Computed values

ZnY5Si2 [I4/mcm, #140] by DFT-r2SCAN -> stiffness matrix element C11 118 GPa, stiffness matrix element C12 33.3 GPa, stiffness matrix element C13 42.6 GPa, stiffness matrix element C33 99.7 GPa, stiffness matrix element C44 40.5 GPa, stiffness matrix element C66 37.3 GPa
SnGaTe [R-3m, #166] by DFT-HSE06 -> calculated E_g (with SOC) 0.00 eV
ReHoBa2O6 [Fm-3m, #225] by DFT-r2SCAN -> unscreened intraband plasma energy 1.72 eV, lowest volume plasmon energy E_p 0.93 eV, spectral width of the transmission window above the plasmon 0.29 eV, percentage of solar radiation absorbed by an opaque slab 78 %, T_lum (film thickness 10 nm) 97 %, mean imaginary dielectric constant ε₂ due to interband transitions at wavelengths of 800 to 2500 nm 2.5
Ti6Sr2O11N2 [Cm, #8] by DFT-r2SCAN -> average net Bader charge per Sr atom 1.67 e, average net Bader charge per Ti atom 2.26 e, average net Bader charge per O atom -1.26 e, average net Bader charge per N atom -1.51 e
LiCs2SbCl6 [Fm-3m, #225] by r²SCAN+rVV10 -> formation enthalpy -1.9 eV/atom
SnCuYSe3 [P2_1/m, #11] by DFT-r2SCAN -> average QTAIM atomic volume of Y 15.0 Å³, average QTAIM atomic volume of Cu 14.6 Å³, average QTAIM atomic volume of Sn 25.2 Å³, average QTAIM atomic volume of Se 31.0 Å³
IrWTe4 [Cm] by r²SCAN+rVV10 -> B/G 1.69, speed of longitudinal sound waves 2.75 km s⁻¹, transverse speed of sound 1.58 km s⁻¹, mean acoustic wave velocity 1.76 km s⁻¹, Debye temperature θ_D 175 K, minimum lattice thermal conductivity κ_min 0.37 W m⁻¹ K⁻¹
Al3Pt4MgSr2 [P-4m2, #115] by DFT-r2SCAN -> bulk resistivity times mean free path along the axis where the product is largest 23.3 ×10⁻¹⁶ Ω m²